Formula & Space group & Theory & Result \\
\hline
CaSb3O4Br3 & I4mm & r²SCAN with spin-orbit coupling & spin splitting at the conduction edge in r2SCAN 0.000 meV; spin splitting at the valence edge in r2SCAN 0.000 meV; linear coefficient of the conduction edge's spin splitting in r2SCAN 0.04 eV Å; linear coefficient of the valence edge's spin splitting in r2SCAN 0.01 eV Å; valley splitting of the valence edge in r2SCAN 0.000 meV \\
PbHgSiS4 & #82 & r²SCAN with spin-orbit coupling & spin splitting at the conduction edge in r2SCAN 643 meV; share of the valence edge's spins on one axis in r2SCAN 50 %; spin splitting at the valence edge in r2SCAN 5 meV; linear coefficient of the valence edge's spin splitting in r2SCAN 0.16 eV Å; valley splitting of the valence edge in r2SCAN 0.000 meV \\
K2Na3LiSb2 & #115 & r²SCAN with spin-orbit coupling & spin splitting at the conduction edge in r2SCAN 0.000 meV; spin splitting at the valence edge in r2SCAN 0.000 meV; split-off energy of the valence edge in r2SCAN 0.547 eV; linear coefficient of the conduction edge's spin splitting in r2SCAN 0.00 eV Å; linear coefficient of the valence edge's spin splitting in r2SCAN 0.00 eV Å \\
vacancy-ordered double perovskite Cs2TeBr6 & Fm-3m & r²SCAN with spin-orbit coupling & spin splitting at the conduction edge in r2SCAN 0.000 meV; spin splitting at the valence edge in r2SCAN 0.000 meV; Rashba coefficient of the conduction edge in r2SCAN 0.00 eV Å; Rashba coefficient of the valence edge in r2SCAN 0.00 eV Å; valley splitting of the valence edge in r2SCAN 0.000 meV \\
Li2CdSnTe4 & I-4 & r²SCAN with spin-orbit coupling & spin splitting at the conduction edge in r2SCAN 7 meV; Rashba coefficient of the conduction edge in r2SCAN 0.26 eV Å; share of the conduction edge's spins on one axis in r2SCAN 83 %; overall share of the conduction edge's spins on one axis in r2SCAN 50 %; valley splitting of the valence edge in r2SCAN 0.000 meV \\
chalcopyrite ZnSiAs2 & #122 & r²SCAN with spin-orbit coupling & spin splitting at the conduction edge in r2SCAN 0.000 meV; Rashba coefficient of the conduction edge in r2SCAN 0.04 eV Å; valley splitting of the valence edge in r2SCAN 0.000 meV \\
Cs4HgS2 & #156 & r²SCAN with spin-orbit coupling & spin splitting at the conduction edge in r2SCAN 289 meV; share of the valence edge's spins on one axis in r2SCAN 100 %; spin splitting at the valence edge in r2SCAN 29 meV; linear coefficient of the valence edge's spin splitting in r2SCAN 0.19 eV Å; valley splitting of the valence edge in r2SCAN 0.000 meV \\
PtGeSe & #29 & r²SCAN with spin-orbit coupling & spin splitting at the conduction edge in r2SCAN 76 meV; spin splitting at the valence edge in r2SCAN 57 meV; valley splitting of the valence edge in r2SCAN 0.000 meV \\